Simulation summary

## reaction Ru(Me-amd)2(CO)2* → Ru(Me-amd)(CO)2* + Me-amd* on Ru(10-15) precovered with 5.9 CO per nm², 1.69 nm² cell, Me-amd: N,N'-dimethylacetamidinate
harmonic transition-state theory on RPBE//rev-vdW-DF2 results
remark: any barrier to entering the layer is left out; may be too fast, as any rise to the separated fragments isn't counted
log10 of the reactive sticking probability at 300 °C, assuming no blocking by the layer: -19.8